Simulation summary

Ge_Si defect 0.5 Å beneath the Si/Ti-terminated (131) surface of C54 TiSi2, axes a < b < c / rev-vdW-DF2 (remark: this method missed its lab check on pure metals; run without spin, though it may be magnetic) / substitution energy (Ge taken from solid Ge, Si returned to solid Si) 0.03 eV / segregation energy (from the like site 4.6 Å deep, negative if this site is favored) -0.25 eV
Mn-substituted Cu(110) (one host atom replaced in the top layer) / r²SCAN+rVV10 on rescaled rev-vdW-DF2 geometries (remark: the same calculation in rev-vdW-DF2 missed its lab check on pure metals) / substitution energy (Mn taken from a free Mn atom, Cu returned to solid Cu) -3.56 eV / segregation energy (from the like site 3.7 Å deep, negative if this site is favored) -0.27 eV
P_Ni defect 4.2 Å beneath the Al/Ni-terminated (110) surface of NiAl / BEEF-vdW on rescaled rev-vdW-DF2 geometries (remark: the same calculation in rev-vdW-DF2 missed its lab check on pure metals) / substitution energy (P taken from gaseous PH3 minus 3/2 H2, Ni returned to ferromagnetic solid Ni) 2.07 eV
Rh(110) with one Rh atom 5.2 Å below the surface replaced by Mo / BEEF-vdW on rescaled rev-vdW-DF2 geometries (remark: the same calculation in rev-vdW-DF2 missed its lab check on pure metals) / substitution energy (Mo taken from solid Mo, Rh returned to solid Rh) -0.97 eV